{"compound": "h-BN", "space_group": "P63/mmc", "system": "B on N's site next to O on N's site, at the measured lattice, charge +1, atom: N with 3 B at 1.41 to 1.47 Å, 2.5 Å from the defect", "method": "HSE06 ΔSCF on r2SCAN geometries", "remark": "such values missed their lab check", "binding-energy shift of the N 1s photoemission peak from its position in the defect-free material [eV]": 1.37}
{"compound": "wurtzite AlN", "space_group": "P63mc", "system": "Si on Al's site next to Zn on Al's site, charge 0, atom: N with 1 Si at 1.73 Å, 2 Al at 1.89 to 1.90 Å and 1 Zn at 2.08 Å, 1.7 Å from the defect", "method": "r2SCAN ΔSCF", "remark": "such values missed their lab check", "binding-energy shift of the N 1s photoemission peak from its position in the defect-free material [eV]": 0.24, "N 1s BE shift due to initial-state effects, relative to the perfect lattice [eV]": 0.35, "screening contribution to the N 1s binding-energy shift with respect to the pristine crystal [eV]": -0.11}
{"compound": "pseudomorphic Al0.25Ga0.75N on GaN(0001)", "system": "N atom (bonded to 4 Ga at 1.91 to 1.97 Å; 2.4 Å from the defect's centre; 4.3 Å into the GaN from the interface at the Ga face (0001) of GaN) at interstitial H (charge -1; 2.9 Å into the GaN from the interface at the Ga face (0001) of GaN) in a stack", "method": "HSE06 ΔSCF", "remark": "atoms' shifts narrowly missed their lab check; one small model of the interface; the alloy is an ordered stand-in", "EB(N 1s) − ⟨EB⟩(N 1s inside defect-free GaN) [eV]": -0.79}
{"compound": "Si3N4-on-silicon system with (001) substrate orientation", "system": "N atom (bonded to 1 H at 1.02 Å and 2 Si at 1.71 to 1.76 Å; 3.2 Å from the defect's centre; 0.2 Å into the amorphous Si3N4 from the interface) at interstitial H (charge +1; 0.9 Å into the amorphous Si3N4 from the interface) in a stack", "method": "r2SCAN ΔSCF on HSE06 geometries", "remark": "atoms' shifts narrowly missed their lab check; one small model of the interface; a bond of the stack has broken", "ΔEB(N 1s) relative to the same atom in the defect-free system [eV]": 2.45}
{"compound": "surface-hydroxylated m-HfO2(-111) (2.3 OH_t and 2.3 OH_br per nm²)", "system": "N atom (in C12H29N3Ta; bonded to 2 C and Ta) of the adsorbed product of the step O-H* + Ta(NtBu)(NEt2)3 → O-Ta(NtBu)(NEt2)2* + HNEt2, areal coverage of 0.76 per square nanometer", "method": "HSE06 ΔSCF on r2SCAN+rVV10 geometries", "remark": "not checked against measurements; the product may have lower forms", "N 1s CLS vs. N bonded to 2 C and Ta in the free Ta(NtBu)(NEt2)3 molecule [eV]": 0.20}
{"compound": "Mo(110), with half a layer of O in threefold hollows (2×1)", "system": "N atom (in C3H8N; bonded to 2 C, and to 2 Mo of the surface) of reacted Hf(NEtMe)4 (split into C9H24HfN3 (on Mo and O) and C3H8N (on Mo)), coverage 0.55 per nm²", "method": "r2SCAN ΔSCF on r2SCAN+rVV10 geometries", "remark": "not checked against measurements; other products may be lower", "core-level N 1s binding-energy shift (relative to N bonded to 2 C and Hf in gaseous Hf(NEtMe)4, after adding the adsorbate-free surface's work function) [eV]": 0.42, "initial-state part of the N 1s shift (relative to N bonded to 2 C and Hf in gaseous Hf(NEtMe)4, after adding the adsorbate-free surface's work function) [eV]": 2.76, "final-state (screening) part of the N 1s shift (relative to N bonded to 2 C and Hf in gaseous Hf(NEtMe)4, after adding the adsorbate-free surface's work function) [eV]": -2.34}